DFT results

We ran DFT-PBEsol on a single Mo adatom on Ru(0001) with Pb in a quarter of its top layer (remark: the adatom is metastable, as it's lower once it enters or rearranges the surface; the added element's arrangement is assumed) and found that its energy change on exchange with a surface atom is -2.181 eV. We ran r2SCAN+rVV10 with HSE06 band edges on Al on W's site in 2H-WSe2 (P63/mmc) (remark: a charge may not be stable; this method missed its lab check) and found that its lowest stable charge is -3 e. When the reaction SiH3Cl(g) → SiH3* + Cl* (dissociative adsorption; SiH3 goes to the Si rest atom and Cl to the Si adatom) at an adatom and the nearest rest atom (bare Si and bare Si) on clean Si(111)-2×2 with adatoms (1.54 nm² cell) is calculated with r2SCAN+rVV10 (remark: not checked against measurements), the adsorption energy before reaction (negative if bound) is -0.36 eV and the reaction energy (from the separated reactants to the product) is -2.12 eV. When gaseous MnOBr (name: bromooxomanganese) is calculated with ωB97M-V//ωB97X-D3(BJ) (remark: spin-contaminated), the ground-state spin multiplicity is 5. When a surface O atom (bonded to H and Al, and to Mg of the adsorbate; 0.2 Å below the adsorbate-free surface's top heavy atom) beside intact adsorbed MgCp2 on amorphous Al₂O₃ with 7.2 OH groups/nm² (coverage 0.90 per nm²) is calculated with r2SCAN+rVV10 (remark: one small patch, and a learned potential made the glass; the surface is metastable, as it has a lower form; partly dissociated, with a bond stretched by over 18%; a bond of the surface opens), the bond length O-H is 0.96 Å, the bond length O-Al is 1.74 Å and the bond length O-Mg (to the adsorbate) is 2.03 Å. We ran DFT-r2SCAN on an O atom (neighbours Ga at 1.78 Å (which has 4 O), Zn at 1.97 Å (4 O), Zn at 1.97 Å (3 O); 2.96 Å from the defect) at an O vacancy holding two H (charge 0; as two H on metals; the missing O was bonded to 2 Ga and 1 Zn; nearest metals Zn at 1.7 Å, Ga at 2.0 Å, Ga at 2.7 Å, Zn at 2.8 Å and Zn at 3.5 Å) in amorphous InGaZnO4 of low density (5.24 g/cm³) (remark: such values missed their lab check; a learned potential made the glass; includes a lasting rearrangement of the glass; the sign means little, as η is near 1) and found that its quadrupole coupling C_Q of ¹⁷O is 4.60 MHz and its field-gradient asymmetry η is 0.93. We ran DFT (LDA) on Ca/Ti co-substituted wurtzite AlN with cation-site fractions of 16.7% Ca and 16.7% Ti ((0001) film at +3% biaxial strain, one quasi-random Al32Ca8Ti8N48 cell) (remark: the same calculation in r2SCAN+rVV10 missed its lab check) and found that its electromechanical coupling kt² is 24.6 %. When dissociative ionization of gaseous RhH(CO) by electron impact to give RhH + CO⁺ + 2 e⁻ is calculated with CCSD(T)//ωB97X-D3(BJ) (remark: not checked against measurements; some of this molecule's thresholds have a large triples correction), the thermochemical threshold energy at 0 K is 16.14 eV. We ran HSE06 on r2SCAN+rVV10 geometries on Y-doped, O-deficient Pca2_1 HfO₂ with Y on 6.25% of cation sites and O vacancies on 1.56% (charge-compensating) plus 1.56% (uncompensated) of the O sites (stress-free, one quasi-random Hf30Y2O62 cell, uniform polarization reversal with the polar and spacer layers swapping roles) (remark: not checked against measurements) and found that its switching barrier is 60.0 meV per formula unit. We ran transition-state theory on r2SCAN+rVV10 on the reaction Si-F + H2O → Si-OH + HF of one molecule with one Si-F bond in Si₃₆F₈O₆₈ model of FSG (SiOF) containing 7 atom % F (at one 1.58 Å bond picked for a low product, with the attacked Si bonded to 1 F and 3 O, and the leaving F to 1 Si) (remark: not checked against measurements; the glass is a bond-switching model; no tunnelling or back reaction) and found that its log10 of the prefactor in s⁻¹ (including the zero-point term, 900 °C) is 10.4. When a Zn atom (bonded to 4 O at 1.95 to 2.04 Å) (the higher in coupling of 2 such) in indium zinc oxide (amorphous, 1 In per 1 Zn) (defect-free, quenched sample 1) is calculated with LAK on r2SCAN geometries (remark: such values missed their lab check; a learned potential made the glass), the quadrupole coupling C_Q of ⁶⁷Zn is 26.0 MHz. When a Cl atom (bonded to Hf, and to 2 Hf of the surface) of intact adsorbed HfCl4 on pristine monoclinic HfO₂(1̄11) (coverage 0.76 per nm²) is calculated with r2SCAN ΔSCF on r2SCAN+rVV10 geometries (remark: not checked against measurements; partly dissociated, with a bond stretched by over 18%), the core-level Cl 2p3/2 binding-energy shift (relative to Cl bonded to Hf in gaseous HfCl4) is -2.31 eV, the initial-state part of the Cl 2p3/2 shift (relative to Cl bonded to Hf in gaseous HfCl4) is -0.87 eV and the final-state (screening) part of the Cl 2p3/2 shift (relative to Cl bonded to Hf in gaseous HfCl4) is -1.44 eV. When the dissociation of HfF(OH)₂ into Hf(OH)₂ and F in the gas phase is calculated with CCSD(T)//ωB97X-D3(BJ) (remark: not checked against measurements), the bond dissociation energy at 0 K is 6.56 eV. We ran PBE0-D3(BJ)//ωB97X-D3(BJ) on the addition reaction WOF₄ + HI → W(OH)F₄I in the gas phase (remark: not checked against measurements) and found that its activation enthalpy at 298 K (from separated reactants, singlet path) is 83.0 kJ/mol. When a Cl atom (bonded to Al) of intact adsorbed AlCl3 on bare AlN(10-10) (coverage 1.08 per nm²) is calculated with r2SCAN+rVV10 (remark: at best metastable, as a reacted form is lower), the bond length Cl-Al is 2.21 Å and the height above the adsorbate-free surface's top heavy atom is 2.4 Å. When alpha-tungsten carbide ((0001) top surface, current along [11-20], single crystal with fully diffuse surfaces) is calculated with r2SCAN + a Boltzmann size-effect model (remark: not checked against measurements; its bulk resistivity comes from a calculation that missed its lab check), the thin-film resistivity at 295 K (5 nm thick) is 25.6 μΩ cm, the thin-film resistivity at 295 K (10 nm thick) is 20.1 μΩ cm and the thin-film resistivity at 295 K (20 nm thick) is 16.7 μΩ cm.